Computed values

* SiBr2CH3* on Si-terminated Mo5Si3(110): rev-vdW-DF2 shortest adsorbate-to-substrate Si–Mo bond distance 2.50 angstrom, shortest adsorbate-to-substrate Br–Mo bond distance 2.76 angstrom, intra-adsorbate C–H bond length 1.10 angstrom, intra-adsorbate C–Si bond length 1.88 angstrom, d_max(Si-Br) within the adsorbate 2.39 angstrom